Cu3Au-type MgPt3, neutral missing Pt atom, 32-atom cell, Pt-rich by PBEsol → formation energy 2.01 eV
(110) tetragonal Hf2TiNi surface (P4/mmm, No. 123), 4.4 Å film by LDA (remark: doubtful: it includes the strain energy of another functional's geometry) → E_surf 2.01 J m-2
tetragonal La2MoO6 (I4_1/acd, No. 142), substitutional Ru impurity at the Mo site, 1 in 4 by vdW-DF2 (remark: doubtful: it includes the strain energy of another functional's geometry) → energy of substitution 5.56 eV
cubic Cu5Sn (F-43m, No. 216) by LDA → average DOS within approximately ±0.4 eV of the Fermi level 0.385 states/eV per atom
Ga5PAs3Sb (Cm), (010) surface, 6.0 Å film by HISS+SOC → valence band maximum below the vacuum level 5.59 eV
cubic ZrVCo4 (F-43m, No. 216), neutral antisite Co on the vanadium sublattice, 24-atom cell by r²SCAN → average DOS within approximately ±0.4 eV of the Fermi level 0.971 states/eV per atom, spin polarization around the Fermi energy -24.01 %, total magnetization of the cell 28.96 Bohr magnetons, largest on-site spin moment 1.829 Bohr magnetons
(11-20) rhombohedral Sr2RhZn surface (R3m, No. 160), 6.5 Å film by HSE12s → theoretical bandgap 0.00 eV
trigonal AgCuAl3 (P-3m1, No. 164) by r²SCAN+SOC → average DOS within approximately ±0.2 eV of the Fermi level 0.240 states/eV per atom
AmCl3 (P63/m), (0001) surface, 8.2 Å film by GAM (remark: doubtful: it includes the strain energy of another functional's geometry) → E_surf 0.10 J m-2
orthorhombic ScPdCu2Ni2 (Imm2, No. 44) by N12-SX → average DOS within approximately ±0.4 eV of the Fermi level 0.354 states/eV per atom
hexagonal SnSi2Ge3 (P6_3mc, No. 186), neutral missing Si atom (site 2 of 2), 36-atom cell, from the pure elements by BEEF-vdW (remark: doubtful: it includes the strain energy of another functional's geometry) → formation energy -0.09 eV
(001) monoclinic ZrSi2O6 surface (C2/c, No. 15), 5.1 Å film by HSE06 → theoretical Eg (direct) 5.304 eV
trigonal W2MoAl3N6 (P3m1, No. 156), neutral antisite W on the Mo sublattice, 48-atom cell by r²SCAN (remark: doubtful: the cells may differ in a second way, such as a distortion that only some of them made, so their differences needn't come from the stated change) → average DOS within approximately ±0.4 eV of the Fermi level 0.294 states/eV per atom, total magnetization of the cell 0.000 Bohr magnetons, largest on-site spin moment 0.000 Bohr magnetons
(11-20) rhombohedral Zr2AlC surface (R-3m, No. 166), 8.2 Å film by HSE06 → average DOS within approximately ±0.2 eV of the Fermi level 0.505 states/eV per atom
MnFe3Co3Pt (P4mm), neutral Co-on-Fe antisite (next to 2 Co, 6 Fe, 2 Mn and 2 Pt), 32-atom cell by PBEsol (remark: not the ground state) → average DOS within approximately ±0.4 eV of the Fermi level 1.269 states/eV per atom, spin polarization around the Fermi energy -6.82 %, total magnetization of the cell 60.51 Bohr magnetons, largest on-site spin moment 2.960 Bohr magnetons
Na2AuCoO4 (Amm2), (010) surface, 3.6 Å film by HISS (remark: not the ground state) → valence band maximum below the vacuum level 6.45 eV